monoclinic (P21/c) Hf0.5Zr0.5O2 with Al on 6.25% of cation sites and Cl on 3.12% of anion sites, stress-free, one quasi-random Hf15Zr15Al2O62Cl2 cell; LDA (remark: not checked against measurements); shortest lattice parameter of the pseudocubic cell: 5.078 Å; second-longest pseudocubic lattice parameter: 5.150 Å; longest pseudocubic lattice constant: 5.260 Å
oxygen-deficient ferroelectric o-phase ZrO2 (Pca2_1), uncompensated, O-site vacancy fraction 1.56%, clamped to the polar phase's (111) plane at -2% biaxial strain, in its own lowest orientation, Zr32O63 cell; r2SCAN+rVV10 (remark: not checked against measurements); shortest lattice parameter of the pseudocubic cell: 5.029 Å; second-longest pseudocubic lattice parameter: 5.038 Å; longest pseudocubic lattice constant: 5.221 Å
Y-doped polar orthorhombic HfO2 (Pca2₁) with Y on 6.25% of cation sites and charge-compensating vacancies on 1.56% of O sites, clamped to the polar phase's (111) plane at -1% biaxial strain, in its own lowest orientation, one quasi-random Hf30Y2O63 cell; LDA (remark: not checked against measurements); shortest lattice parameter of the pseudocubic cell: 4.985 Å; second-longest pseudocubic lattice parameter: 5.010 Å; longest pseudocubic lattice constant: 5.168 Å
monoclinic P21/c Hf0.5Zr0.5O2 co-doped with Ga (3.12%) and P (3.12%) on the cation sublattice, stress-free, one quasi-random Hf15Zr15GaPO64 cell; r2SCAN (remark: not checked against measurements); shortest lattice parameter of the pseudocubic cell: 5.136 Å; second-longest pseudocubic lattice parameter: 5.160 Å; longest pseudocubic lattice constant: 5.359 Å
Hf0.5Zr0.5O2, tetragonal, S.G. P42/nmc, cation sites 6.25% Ga and 6.25% P, stress-free, one quasi-random Hf14Zr14Ga2P2O64 cell; LDA (remark: not checked against measurements; the tetragonal cell is distorted, and is tetragonal only on average); shortest lattice parameter of the pseudocubic cell: 4.998 Å; second-longest pseudocubic lattice parameter: 5.028 Å; longest pseudocubic lattice constant: 5.136 Å
vacancy-containing HfO2, antipolar o-phase (Pbca), 3.12% of O lattice sites unoccupied without compensation, clamped to the polar phase's (001) plane at +2% biaxial strain, in its own lowest orientation, Hf32O62 cell; PBEsol (remark: not checked against measurements); shortest lattice parameter of the pseudocubic cell: 4.907 Å; second-longest pseudocubic lattice parameter: 5.115 Å; longest pseudocubic lattice constant: 5.332 Å
Pr-doped monoclinic Hf0.5Zr0.5O2 (P21/c) with Pr on 12.5% of cation sites and charge-compensating vacancies on 3.12% of O sites, stress-free, one quasi-random Hf14Zr14Pr4O62 cell; HSE06 (remark: not checked against measurements); shortest lattice parameter of the pseudocubic cell: 5.206 Å; second-longest pseudocubic lattice parameter: 5.240 Å; longest pseudocubic lattice constant: 5.358 Å
monoclinic (P21/c) Hf0.5Zr0.5O2 with Sr on 3.12% of the cation sites and Ta on 6.25% of the cation sites, stress-free, one quasi-random Zr15Hf14Ta2SrO64 cell; LDA (remark: not checked against measurements); shortest lattice parameter of the pseudocubic cell: 5.071 Å; second-longest pseudocubic lattice parameter: 5.170 Å; longest pseudocubic lattice constant: 5.226 Å
Lu-doped polar orthorhombic ZrO2 (Pca2₁) with Lu on 6.25% of cation sites and charge-compensating vacancies on 1.56% of O sites, clamped to the polar phase's (111) plane at +2% biaxial strain, in its own lowest orientation, one quasi-random Zr30Lu2O63 cell; r2SCAN+rVV10 (remark: not checked against measurements); shortest lattice parameter of the pseudocubic cell: 5.112 Å; second-longest pseudocubic lattice parameter: 5.140 Å; longest pseudocubic lattice constant: 5.314 Å
ZrO2 + 12.5 at.% Sc (cation basis), orthorhombic Pbca, antipolar, with 3.12% of O sites empty to balance the dopant charge, clamped to the polar phase's (001) plane at 0% biaxial strain, in its own lowest orientation, one quasi-random Zr28Sc4O62 cell; PBEsol (remark: not checked against measurements); shortest lattice parameter of the pseudocubic cell: 5.053 Å; second-longest pseudocubic lattice parameter: 5.085 Å; longest pseudocubic lattice constant: 5.218 Å
N:ZrO2 (antipolar Pbca, N on 3.12% of anion sites, compensating V_O on 1.56% of O sites), clamped to the polar phase's (001) plane at -2% biaxial strain, in its own lowest orientation, Zr32O61N2 cell; r2SCAN+rVV10 (remark: not checked against measurements); shortest lattice parameter of the pseudocubic cell: 4.963 Å; second-longest pseudocubic lattice parameter: 5.161 Å; longest pseudocubic lattice constant: 5.272 Å
P42/nmc tetragonal ZrO2, Pr on 12.5% of cation sites, compensating O vacancies on 3.12% of O sites, stress-free, one quasi-random Zr28Pr4O62 cell; LDA (remark: not checked against measurements); shortest lattice parameter of the pseudocubic cell: 5.096 Å; second-longest pseudocubic lattice parameter: 5.100 Å; longest pseudocubic lattice constant: 5.122 Å
antipolar orthorhombic (Pbca) HfO2 with N on 3.12% of the anion sites and F on 3.12% of the anion sites, stress-free, Hf32O60N2F2 cell; r2SCAN (remark: not checked against measurements); shortest lattice parameter of the pseudocubic cell: 5.015 Å; second-longest pseudocubic lattice parameter: 5.079 Å; longest pseudocubic lattice constant: 5.230 Å
Sn-doped polar orthorhombic Hf0.5Zr0.5O2 (Pca2₁) with Sn on 6.25% of cation sites, clamped to the polar phase's (111) plane at 0% biaxial strain, in its own lowest orientation, one quasi-random Hf15Zr15Sn2O64 cell; r2SCAN+rVV10 (remark: not checked against measurements); shortest lattice parameter of the pseudocubic cell: 5.034 Å; second-longest pseudocubic lattice parameter: 5.062 Å; longest pseudocubic lattice constant: 5.257 Å
Ba-doped polar orthorhombic Hf0.5Zr0.5O2 (Pca2₁) with Ba on 3.12% of cation sites and charge-compensating vacancies on 1.56% of O sites, clamped to the polar phase's (001) plane at +2% biaxial strain, in its own lowest orientation, one quasi-random Zr16Hf15BaO63 cell; r2SCAN (remark: not checked against measurements); shortest lattice parameter of the pseudocubic cell: 5.007 Å; second-longest pseudocubic lattice parameter: 5.156 Å; longest pseudocubic lattice constant: 5.394 Å
Ti-doped antipolar orthorhombic Pbca ZrO2 with 12.5% of the cation sites occupied by Ti, clamped to the polar phase's (001) plane at 0% biaxial strain, in its own lowest orientation, one quasi-random Zr28Ti4O64 cell; LDA (remark: not checked against measurements); shortest lattice parameter of the pseudocubic cell: 4.946 Å; second-longest pseudocubic lattice parameter: 4.971 Å; longest pseudocubic lattice constant: 5.186 Å